Simulation summary

ScIn2GaO6 in R3 | SevenNet-l3i5 (machine-learned potential) | elastic stiffness constant C44: 63.05 GPa | highest Γ-point phonon frequency of the simulation cell: 598.1 1/cm | mixing energy relative to ScIn3O6 and ScGa3O6 in the R3 structure: 15.00 meV/atom | ν_H: 0.328 | polycrystalline P-wave velocity: 6.482 km/s | polycrystalline transverse sound velocity: 3.283 km/s
trigonal RhCo2 in P3m1 | PET-OMat-S (machine-learned potential) | elastic stiffness constant C44: 86.33 GPa | ν_H: 0.248
rhombohedral InAlO3 in R32 | PBEsol | elastic stiffness constant C44: 82.98 GPa | highest Γ-point phonon frequency of the simulation cell: 667.9 1/cm | ν_H: 0.305 | polycrystalline P-wave velocity: 7.346 km/s | polycrystalline transverse sound velocity: 3.891 km/s | Debye temperature Θ_D from the average sound velocity: 589.6 K
rhombohedral HgZnSeS in R3m | Stillinger-Weber (force field) | elastic stiffness constant C44: 25.22 GPa | ν_H: 0.334 | polycrystalline P-wave velocity: 3.943 km/s | polycrystalline transverse sound velocity: 1.967 km/s | Debye temperature Θ_D from the average sound velocity: 228.5 K
Mg3AlSi8 in R-3m | PET-OMat-S (machine-learned potential) | elastic stiffness constant C44: 29.24 GPa | highest Γ-point phonon frequency of the simulation cell: 435.5 1/cm | ν_H: 0.254 | polycrystalline P-wave velocity: 6.871 km/s | polycrystalline transverse sound velocity: 3.948 km/s | Debye temperature Θ_D from the average sound velocity: 488.1 K
hexagonal Ta2AsP in P-6m2 | SevenNet-l3i5 (machine-learned potential) | elastic stiffness constant C44: 142.0 GPa
hexagonal HfWN2 in P-6 | MACE-MPA-0 (machine-learned potential) | elastic stiffness constant C44: 85.10 GPa | highest Γ-point phonon frequency of the simulation cell: 545.7 1/cm | ν_H: 0.404
ferroelectric LiNbO3 in R3c | r²SCAN | elastic stiffness constant C44: 58.85 GPa | ν_H: 0.260 | polycrystalline P-wave velocity: 6.664 km/s | polycrystalline transverse sound velocity: 3.797 km/s | Debye temperature Θ_D from the average sound velocity: 572.4 K [lab value: C44 60 GPa (single crystal, constant field), Poisson's ratio 0.25, longitudinal speed of sound 6.57 km/s (acoustic velocity for backward Brillouin scattering), transverse speed of sound 3.777 km/s (trigonal, single crystal, 293 K, Hill average of single-crystal constants, adiabatic, resonance), Debye temperature 503 K (diffraction, niobium-rich crystal, X-ray Debye-Waller factor)]